| formula | symmetry | system | functional | result |
|---|---|---|---|---|
| tetragonal Fe5Si3 | I4/mcm, #140 | double counting: fixed, bands: pbesol, kelvin: 600 | PBEsol+DMFT at 600 K with a fixed double counting | percentage of magnetic-ion-derived states at the poorer edge of the DMFT gap Eg, reported as 0 if Eg is zero or set by a wide band 0.00 % |
| Fe3Sn | Pmmn | double counting: fixed, bands: r2scan, kelvin: 600 | r2SCAN+DMFT at 600 K with a fixed double counting | percentage of magnetic-ion-derived states at the poorer edge of the DMFT gap Eg, reported as 0 if Eg is zero or set by a wide band 0.00 %; mean long-time local moment on iron in dynamical mean-field theory 1.71 μB |
| tetragonal Co2Zn3 | I4/mmm, #139 | double counting: fixed, bands: r2scan, kelvin: 600 | r2SCAN+DMFT at 600 K with a fixed double counting | percentage of magnetic-ion-derived states at the poorer edge of the DMFT gap Eg, reported as 0 if Eg is zero or set by a wide band 0.00 % |
| Fe3Ni2Si3 | P63/mcm | double counting: fixed, bands: r2scan, kelvin: 600 | r2SCAN+DMFT at 600 K with a fixed double counting | percentage of magnetic-ion-derived states at the poorer edge of the DMFT gap Eg, reported as 0 if Eg is zero or set by a wide band 0.00 % |
| hexagonal BiNi2V | P6_3/mmc, #194 | double counting: fixed, bands: r2scan, kelvin: 600 | r2SCAN+DMFT at 600 K with a fixed double counting | percentage of magnetic-ion-derived states at the poorer edge of the DMFT gap Eg, reported as 0 if Eg is zero or set by a wide band 0.00 % |
| rhombohedral Fe3HfMnNb | R3m, #160 | double counting: fixed, bands: r2scan, kelvin: 600 | r2SCAN+DMFT at 600 K with a fixed double counting | percentage of magnetic-ion-derived states at the poorer edge of the DMFT gap Eg, reported as 0 if Eg is zero or set by a wide band 0.00 % |
| Ni3Pd9B2 | P-3m1 | double counting: fixed, bands: pbesol, kelvin: 600 | PBEsol+DMFT at 600 K with a fixed double counting | percentage of magnetic-ion-derived states at the poorer edge of the DMFT gap Eg, reported as 0 if Eg is zero or set by a wide band 0.00 % |
| Hf2Zr2Mo3Mn5 | P-6m2 | - | PBEsol+DMFT at 600 K with a fixed double counting | percentage of magnetic-ion-derived states at the poorer edge of the DMFT gap Eg, reported as 0 if Eg is zero or set by a wide band 0.00 % |